Simulation summary

rev-vdW-DF2 run on SiH2OC(CH3)(CHC(CH3)(O)) surface species on Ir(111) (remark: a pose with a barely broken bond is lower; some starts fell apart, so it may be short-lived) finished: minimum adsorbate–surface O–Ir distance = 2.12 Å, minimum adsorbate–surface C–Ir distance = 2.13 Å, minimum adsorbate–surface Si–Ir distance = 2.38 Å, max. C-C bond length (adsorbate) = 1.54 Å, max. C-O bond length (adsorbate) = 1.48 Å, O–Si bond length in the adsorbate = 1.78 Å